Computed values

HSE06 predicts that the Be(Si)–F(C) center in 4H-SiC (4H polytype, charge 0, spin 1/2, on the hexagonal site of Si and the quasi-cubic site of C, about C1 symmetry, nucleus: Si with 4 C at 1.84 to 1.91 Å, 3.12 Å from the atom with the most spin) (remark: this charge is never the stable one) has a spin density integrated over the atom's Voronoi cell of 0.016 electrons, a s-orbital spin population in the atom's PAW sphere of 0.008 electrons, a p-projected spin magnetization within the atom's PAW sphere of 0.003 electrons and a d-projected spin magnetization within the atom's PAW sphere of 0.001 electrons. HSE06 gives the point defect Hg(Ge) in Ge (at the measured lattice, charge 0, spin 1, about C3v symmetry, nucleus: Ge with 3 Ge at 2.42 to 2.44 Å and 1 Hg at 2.57 Å, 2.57 Å from the atom with the most spin, mean of 3 alike) (remark: the ground state is unsure; probably depends on the cell's size; sensitive to the k-mesh) a spin density integrated over the atom's Voronoi cell of 0.190 electrons, a s-orbital spin population in the atom's PAW sphere of 0.009 electrons, a p-projected spin magnetization within the atom's PAW sphere of 0.103 electrons and a d-projected spin magnetization within the atom's PAW sphere of 0.003 electrons. PBEsol on HSE06 geometries predicts that the point defect Hg(Sn) in rutile SnO₂ (P4₂/mnm, #136) (charge +1, spin 1/2, about C2h symmetry, nucleus: Sn with 6 O at 2.05 to 2.11 Å, 3.65 Å from the atom with the most spin, mean of 4 alike) has a spin density integrated over the atom's Voronoi cell of 0.000 electrons. PBEsol on HSE06 geometries gives the Fe(Ga)–O(N) center in GaN (charge +1, spin 5/2, about Cs symmetry, nucleus: Fe with 3 N at 1.94 Å and 1 O at 2.03 Å, part of the defect and with the most spin) a spin density integrated over the atom's Voronoi cell of 3.845 electrons. PBEsol on HSE06 geometries predicts that Au on Si's site next to interstitial Mn in diamond cubic Si (Fd-3m) (charge -1, spin 5/2, about C3v symmetry, nucleus: Mn with 9 Si at 2.50 to 2.76 Å and 1 Au at 2.52 Å, part of the defect and with the most spin) (remark: not a gapped ground state in this method; sensitive to the k-mesh) has a spin density integrated over the atom's Voronoi cell of 3.184 electrons. DD-PBE0 on HSE06 geometries gives the point defect Re(Si) in alpha-quartz SiO₂ (P3₂21, #154) (charge 0, spin 1/2, about C2 symmetry, nucleus: Re with 4 O at 1.86 to 1.89 Å, part of the defect and with the most spin) a spin density integrated over the atom's Voronoi cell of 0.755 electrons. HSE06 gives the Ba(Hf)–Liᵢ center in monoclinic HfO₂ (P2₁/c, #14) (charge 0, spin 1/2, about C1 symmetry, nucleus: Hf with 7 O at 1.96 to 2.30 Å, 2.3 Å from the atom with the most spin) (remark: this charge is never the stable one) a spin density integrated over the atom's Voronoi cell of -0.012 electrons, a p-projected spin magnetization within the atom's PAW sphere of -0.001 electrons and a d-projected spin magnetization within the atom's PAW sphere of -0.011 electrons. DD-PBE0 on HSE06 geometries gives the Mg(Al)–Y(Al) center in AlN (charge 0, spin 1/2, about Cs symmetry, nucleus: Al with 4 N at 1.87 to 1.90 Å, 4.52 Å from the atom with the most spin, mean of 2 alike) a spin density integrated over the atom's Voronoi cell of 0.004 electrons. PBEsol on HSE06 geometries gives the point defect Cr(Ga) in GaP (charge -2, spin 5/2, about Td symmetry, nucleus: Cr with 4 P at 2.40 Å, part of the defect and with the most spin) a spin density integrated over the atom's Voronoi cell of 3.897 electrons. PBEsol on HSE06 geometries gives the Ga(As)–Ga(As) center in GaAs (charge -1, spin 1/2, about C1 symmetry, nucleus: Ga with 4 As at 2.44 to 2.46 Å, 6.13 Å from the atom with the most spin) (remark: sensitive to the k-mesh) a spin density integrated over the atom's Voronoi cell of 0.029 electrons. DD-PBE0 on HSE06 geometries predicts that the C(N)–Si(B) center in h-BN (at the measured lattice, charge +1, spin 1/2, about Cs symmetry, nucleus: Si with 3 N at 1.67 to 1.94 Å and 1 C at 1.74 Å, part of the defect, 1.74 Å from the atom with the most spin) has a spin density integrated over the atom's Voronoi cell of 0.025 electrons. DD-PBE0 on HSE06 geometries predicts that the Si(Zr)–Vac(O) center in baddeleyite (ZrO₂) (charge +1, spin 1/2, on the O site with 3 Zr at a mean 2.09 Å, about C1 symmetry, nucleus: Si with 4 O at 1.66 to 1.70 Å, part of the defect, 3.36 Å from the atom with the most spin) (remark: this charge is never the stable one) has a spin density integrated over the atom's Voronoi cell of 0.011 electrons.